Computed values

r2SCAN + spin-orbit coupling run on orthorhombic Na₃BaSr₂BiSb₂ [Amm2] finished: r2SCAN+SOC band gap = 0.99 eV
r2SCAN + spin-orbit coupling run on orthorhombic Ba₂ZrSeS₃ [Immm] finished: r2SCAN+SOC band gap = 0.82 eV
r2SCAN + spin-orbit coupling run on monoclinic Sr₄Te₃S [P2/c] finished: r2SCAN+SOC band gap = 1.89 eV
r2SCAN + spin-orbit coupling run on tetragonal CsZn₄As₃ [P4/mmm] finished: r2SCAN+SOC band gap = 0.11 eV